First-principles data

Calculations on CdCl$_2$/MoTe$_2$ bilayer with HSE06 with r2SCAN's spin-orbit shift yield a theoretical lower sheet's gap of 1.37 eV and a theoretical upper sheet's gap of 5.39 eV.

With HSE06 with r2SCAN's spin-orbit shift, we obtain for WS$_2$/GeSe bilayer a theoretical lower sheet's gap of 1.82 eV and a theoretical upper sheet's gap of 2.04 eV.